## SiCl₂(CH₃)₂* dissociation to SiCl(CH₃)₂* + Cl* at the (111) surface of nickel
RPBE//rev-vdW-DF2 results
remark: further bonds break past the saddle; the reactant is unbound in this method, so this means little
activation barrier from the adsorbed reactant: 0.94 eV

## gaseous AlF(OH)2
PBE0-D3(BJ) results
dipole moment: 1.88 D
HOMO energy: -9.44 eV
calculated HOMO-LUMO gap: 8.30 eV
zero-point energy: 79.4 kJ/mol
standard entropy at 298 K: 306 J/(mol K)
harmonic wavenumber of the strongest infrared band: 331 cm-1

## an isolated pair of neutral Na and Sr atoms, lowest electronic state found, the interaction energy over the bare nuclei's repulsion
scalar-relativistic r²SCAN results
remark: not checked against measurements
screening function (1.8 Å apart): 0.00184
screening function (2 Å apart): 0.00122
screening function (2.2 Å apart): 0.000857
screening function (2.4 Å apart): 0.000620
screening function (2.6 Å apart): 0.000426
screening function (2.8 Å apart): 0.000225

## surface reaction CHCHO(ads) + O(ads) → CCHO(ads) + OH(ads) on Mo(321)
RPBE//rev-vdW-DF2 results
remark: not checked against measurements
reaction energy (each species adsorbed separately): 0.12 eV

## single phosphorus atom substituted into the copper lattice 5.4 Å beneath the (100) face
BEEF-vdW on rescaled rev-vdW-DF2 geometries results
remark: the same calculation in rev-vdW-DF2 missed its lab check on pure metals
substitution energy (P taken from gaseous PH3 minus 3/2 H2, Cu returned to solid Cu): -0.01 eV

## non-crystalline In–Ga–Zn oxide with [In]:[Ga]:[Zn] = 1:1:2, Ga atom (bonded to 4 O; 2.23 Å from the defect) at an O vacancy (charge +2; the missing O was bonded to 2 Ga and 1 Zn; nearest metals Zn at 1.9 Å, Ga at 2.2 Å, Zn at 2.5 Å, Zn at 2.6 Å and Ga at 2.9 Å)
HSE06 on r²SCAN geometries results
remark: such values missed their lab check; a learned potential made the glass; includes a lasting rearrangement of the glass
quadrupole coupling C_Q of ⁷¹Ga: 30.8 MHz

## Zr_Nb at the 180° (112̄0) DW in R3c-LiNbO₃, Y wall, q = -1, defect at rhombohedral fractional coordinates (0.5, 0.5, 0.5) of the non-polar parent, wall area per defect 82 Å²
r²SCAN+rVV10 results
remark: not checked against measurements
barrier for the same area of wall without the defect: 0.212 eV

## yttrium copper silicide (YCu₂Si₂) in No. 139, grain-boundary-free, perfectly rough surfaces (p = 0), orientationally averaged
r²SCAN+SOC + a Boltzmann size-effect model results
remark: not checked against measurements; its bulk resistivity comes from a calculation that missed its lab check
thin-film resistivity at 295 K (5 nm thick): 24.4 μΩ cm
thin-film resistivity at 295 K (10 nm thick): 17.5 μΩ cm
thin-film resistivity at 295 K (20 nm thick): 13.7 μΩ cm
thin-film resistivity at 295 K (50 nm thick): 11.3 μΩ cm

## Ba₂ZrO₄ (Ruddlesden-Popper), unstressed P42/ncm structure
GGA-PBEsol results
remark: not checked against measurements; functionals give different space groups
lowest zone-center optical phonon (28-atom cell, no LO-TO splitting): 31 cm-1
highest zone-center optical phonon (28-atom cell, no LO-TO splitting): 770 cm-1

## fluorine interstitial in melt-quenched amorphous InGaZnO₄ (270 K/ps), at a site where it rests at charge -1 as a fluoride ion, with F bonded to Zn at 2.05 Å, Ga at 2.16 Å, In at 2.25 Å, Fermi level at the conduction band minimum, against ½F2
HSE06 (relaxed in HSE06) results
remark: a learned potential made the glass; not checked against measurements; one site in one model
formation energy (charge -1): -3.84 eV

## clean, dimerized Si₀.₅Ge₀.₅(100) with p(2x2) dimer buckling, I atom (in H2ISi; bonded to Si, and to Si of the surface) of reacted SiH2I2 (split into H2ISi (on Ge and Si) and I (on Si)), coverage 0.82 × 10¹⁴ cm⁻²
r²SCAN on r²SCAN+rVV10 geometries results
remark: one random arrangement of the alloy; other products may be lower
Bader charge of I (ground state): -0.43 e
Bader charge of I (with the core hole, counting its charge): 0.08 e
adsorbate's gain of Bader electrons with the core hole (which overstates the charge transfer): 0.43

## low-cristobalite SiO₂ (101) facet terminated by single silanols at 4.9/nm², surface O atom (bonded to Si, and to Si of the adsorbate; 0.4 Å below the adsorbate-free surface's top heavy atom) beside the adsorbed product of the step O-Si(nPr)(OMe)2* + H2O → O-Si(nPr)(OH)(OMe)* + MeOH (earlier: Si(nPr)(OMe)3 binds at O-H and loses OMe as MeOH), coverage 0.61 × 10¹⁴ cm⁻²
HSE06 ΔSCF on r²SCAN+rVV10 geometries results
remark: its lab check passed, but had no case like this; the product may have lower forms
core-level O 1s binding energy (from the vacuum level of the adsorbate-free surface, calibrated to one measured line): 537.73 eV
core-level O 1s binding-energy shift (relative to the substrate's own line): -0.22 eV

## hydroxylated m-ZrO₂(1̄11) with 4.5 × 10¹⁴ bridging OH/cm², reaction C6H6N* + H2 → aniline + H* at a full inhibitor layer of aniline (bound by aniline + OH* → C6H6N* + H2O; 2.3 per nm²), surface cell area 1.33 nm²
r²SCAN+rVV10 results
remark: this method missed its lab check on layers' densities and losses
activation barrier (from the adsorbed state): 0.84 eV
transition-state energy (relative to the separated reactants): 0.76 eV
reaction energy (from the separated reactants to the adsorbed products): 0.54 eV
reaction energy (from the separated reactants to the separated products): 1.78 eV
desorption energy of the gaseous product: 1.25 eV

## hydroxylated bixbyite-type In₂O₃(111) (3.4 bridging OH nm⁻²), band of the skeletal bend at OH bonded to three In (mixed with the skeletal bend at In bonded to six O; one mode per cell) at the reacting site after the step O-H* + HfCl4 → O-HfCl3* + HCl, 1.8 nm² surface cell
GGA-PBEsol results
remark: not checked against measurements; the product may have lower forms; less sure, as it couples to atoms that were held
infrared intensity (per cell, field normal to the surface): 5.3 km/mol

## gas-phase dissociation InCl2(OPh)⁺ → InCl(OPh) + Cl⁺
ωB97M-V//ωB97X-D3(BJ) results
remark: not checked against measurements
dissociation energy at 0 K: 8.79 eV

## hydroxylated α-Al₂O₃(0001) surface with 15.3 bridging OH groups per nm², C atom (bonded to 3 H and Al) of intact adsorbed AlMe, coverage 0.73 × 10¹⁴ cm⁻²
HSE06 ΔSCF on r²SCAN+rVV10 geometries results
remark: not checked against measurements; at best metastable, as a reacted form is lower; a bond of the surface opens
core-level C 1s binding-energy shift (relative to C bonded to 3 H and Al in gaseous AlMe): -2.69 eV